Calculated properties

We ran DFT-PBEsol on monoclinic Pd3PtGe2Si2 (Pm) (+1% strain applied along the [100] axis) and found that its lattice parameter along the a axis is 5.732 Å, its lattice parameter b is 3.517 Å, its lattice parameter c is 6.090 Å, its density is 9.684 g/cm^3, its mean nearest-neighbour distance is 2.460 Å and its minimum first-shell distance around Ge is 2.484 Å.
We ran DFT-PBEsol on rhombohedral MoCo3GeSi3 (R3) (under 2 GPa pressure) and found that its lattice parameter along the a axis is 6.374 Å, its lattice parameter c is 8.113 Å, its density is 7.498 g/cm^3, its mean nearest-neighbour distance is 2.318 Å, its minimum first-shell distance around Mo is 2.424 Å and its d_max from Mo to its first coordination shell is 2.836 Å.
We ran DFT-PBEsol on Zn2SeTe (R3m) and found that its lattice parameter along the a axis is 4.145 Å, its lattice parameter c is 20.29 Å, its density is 5.567 g/cm^3, its mean nearest-neighbour distance is 2.490 Å, its minimum first-shell distance around Te is 2.581 Å and its d_max from Te to its first coordination shell is 2.626 Å.
We ran DFT-PBE on HfTi3O8 (Cmmm) and found that its lattice parameter along the a axis is 6.622 Å, its lattice parameter b is 6.666 Å, its lattice parameter c is 6.078 Å, its density is 5.571 g/cm^3, its mean nearest-neighbour distance is 1.976 Å and its minimum first-shell distance around Hf is 2.071 Å.